We ran r2SCAN on SrSnO (P21/m) and found that its ΔE_f is -1.90 eV atom⁻¹.

When Ca₃NbO₅ (P6₃/mmc, No. 194) is calculated with r2SCAN, the theoretical band gap E_g is 0.00 eV.